Simulation summary

HfSi6C7 in No. 44 by r²SCAN -> theoretical energy band gap 1.1 eV
NbZn2In in P4/mmm, on the lattice of NbZn2Al by MS-B86bl -> D(E) averaged from about 0.2 eV below to about 0.2 eV above EF 0.207 states/eV per atom, average electron speed at the Fermi level 7.737 10⁵ m/s
TaP in Cmcm, +2% biaxial strain in the (001) plane, other dimensions held by r²SCAN -> D(E) averaged from about 0.2 eV below to about 0.2 eV above EF 0.366 states/eV per atom, average electron speed at the Fermi level 5.501 10⁵ m/s, energy difference ΔE with respect to the unstrained lattice 6.057 meV atom⁻¹, average in-plane stress (tensile positive) 3.515 GPa
hafnium niobium aluminum nitride Hf2Nb3AlN6 in No. 38 by HSE06 -> V/N 11 Å^3/atom
Ir5CoAl4 intermetallic in No. 123 by PET-OMat-S (machine-learned potential) -> V/N 14 Å^3/atom
ZnGa2Se4 in Fd-3m by TASK -> hole eff. mass (directional harmonic avg.) 0.574 m_0
Ti6C in P-31m, on the lattice of Hf6C by LDA -> D(E) averaged from about 0.2 eV below to about 0.2 eV above EF 1.308 states/eV per atom
PtSnS3Se in No. 6 by GW (G0W0@HSE06) -> theoretical minimum direct energy gap 2.347 eV, median energy of optical transitions 5.006 eV